First-principles data

BEEF-vdW predicts that NpRh2Ge2 in I4/mmm, No. 139 (+1.5% axial strain in the [001] direction) (remark: doubtful: the cell isn't fully relaxed) has a density of states within about 0.2 eV of the Fermi energy of 1.134 states/eV per atom, a spin polarization around the Fermi energy of 58.91 %, a largest on-site spin moment of 4.005 Bohr magnetons, a strain energy per atom of -13.73 meV per atom and a uniaxial stress σ (positive in tension) of 2.347 GPa.
SCAN+rVV10 gives ZrTa2SnSe8 in P2/m, No. 10 (+2% axial strain in the [010] direction) (remark: doubtful: the cells may differ in a second way, such as a distortion that only some of them made, so their differences needn't come from the stated change) an atomic volume of 25.2 Å³ per atom.
DFT (r2SCAN) gives TaFeCo4 in F-43m, No. 216 (keeping the HfFeCo4 lattice) a calculated energy gap of 0.00 eV.
hybrid DFT (HSE06) gives thortveitite-type Mn2As2O7 (collinear AFM, moments changing sign from one (001) plane to the next) (remark: doubtful: it includes the strain energy of another functional's geometry) a ΔE vs. FM start of -2.54 meV per Mn atom.
DFT (PBEsol) gives Ba2Cu2PAs in P-6m2 an atomic volume of 23.6 Å³ per atom.
DFT (r2SCAN) predicts that CSe2 in P42/mnm, No. 136 has a calculated minimum direct energy gap of 2.703 eV.
BEEF-vdW gives Co2Ir2NiAg in Amm2 a net magnetization of 0.77 μB per atom.
rev-vdW-DF2 gives TiGe3S4Se4 in P3m1, No. 156 (under an applied pressure of 1 GPa) an atomic volume of 20.6 Å³ per atom.
DFT (PBEsol) predicts that Hf2FeN in P63/mmc, No. 194 has a density of states within about 0.2 eV of the Fermi energy of 0.425 states/eV per atom, a spin polarization around the Fermi energy of -2.03 %, a shear modulus (VRH average) of 100.3 GPa, a Young's modulus E in the Hill approximation of 255.6 GPa, an elastic stiffness coefficient c11 of 339.6 GPa and an elastic stiffness coefficient c12 of 118.9 GPa.
MS2 predicts that MnAu2Sn in Fm-3m (remark: doubtful: it includes the strain energy of another functional's geometry) has an enthalpy of formation of -0.12 eV atom⁻¹.
rev-vdW-DF2 gives LuSe5 in Cmcm, No. 63 (under an applied pressure of 4.5 GPa) a density of states within about 0.4 eV of the Fermi energy of 0.423 states/eV per atom.
DD-r2SCANH predicts that SnO in P63mc, No. 186 (keeping the PbO lattice) has a calculated minimum direct energy gap of 2.943 eV. When unstrained SnO (P4/nmm) is measured, the smallest direct gap is 2.5 eV.
DFT (PBEsol) gives Lu3Co2Zn in P4/mmm, No. 123 (keeping the Y3Co2Zn lattice) a net magnetization of 0.11 μB per atom.
rev-vdW-DF2 predicts that A7 P in R-3m (-1% uniaxial strain along [1-100]) has a density of states within about 0.2 eV of the Fermi energy of 0.152 states/eV per atom, a Fermi-surface average of vF of 6.221 10⁵ m/s, a strain energy per atom of 0.603 meV per atom and a uniaxial stress σ (positive in tension) of -1.206 GPa.
DFT (r2SCAN) predicts that Al2B4PAs5 in Cm, No. 8 has an atomic volume of 16.1 Å³ per atom.
HISS+SOC predicts that PdPt3In4 in Im-3m, No. 229 (+0.75% axial strain in the [110] direction) has a calculated energy gap of 0.00 eV.
HISS predicts that Ru7Rh2Ni in P3m1, No. 156 (-4.5% isotropic strain within the (0001) plane) has a density of states within about 0.2 eV of the Fermi energy of 0.615 states/eV per atom, a strain energy per atom of 137.1 meV per atom and a mean in-plane stress σ∥ (positive = tensile) of -42.32 GPa.
GW (G0W0@r2SCAN) gives HZnOF in Pmn21, No. 31 a calculated minimum direct energy gap of 5.800 eV.
MEAM (force field) gives MnNi2 in P21/m, No. 11 an atomic volume of 11.5 Å³ per atom.
MACE-MPA-0 (machine-learned potential) gives Ta4AlW5 in P4/mmm, No. 123 (+2.4% biaxial strain in (100), no Poisson relaxation) a strain energy per atom of 33.43 meV per atom and a mean in-plane stress σ∥ (positive = tensile) of 12.57 GPa.
RPA@PBEsol predicts that Mn in Fm-3m, No. 225 (under an applied pressure of 10 GPa) (remark: doubtful: it includes the strain energy of another functional's geometry) has an enthalpy relative to the P63/mmc phase of 18.65 meV per atom.
PBEsol+DMFT gives kotulskite (PdTe) in P63/mmc a maximum long-time d-shell magnetic moment in the paramagnetic phase of 0.031 Bohr magnetons, a maximum short-time (τ = 0) d-shell moment of 0.747 Bohr magnetons and a quasiparticle mass renormalization of 1.031.
DFT (r2SCAN) gives Cs2UO4 in I4/mmm, No. 139 (+1.5% isotropic strain within the (001) plane) a unit-cell edge length a of 4.469 Å, a unit-cell edge length c of 14.81 Å, a crystallographic density Dx of 6.377 g/cm³, a mean nearest-neighbour distance of 2.366 Å, a shortest Cs–X distance (X in the first shell) of 3.181 Å and a d_max from Cs to its first coordination shell of 3.217 Å. In experiments on unstrained Cs2UO4 (I4/mmm), a = 4.392, c = 14.833 Å (ceramic, 298 K, spark plasma sintered sample, powder XRD) and the density is 6.57 g/cm³ (ceramic, 298 K, theoretical density from X-ray lattice parameters, hot-pressed sample, powder XRD).
DFT (r2SCAN) gives Nb2CoAl4 in Cm, No. 8 (collinear AFM, moments changing sign from one (001) plane to the next) an atomic volume of 15.4 Å³ per atom.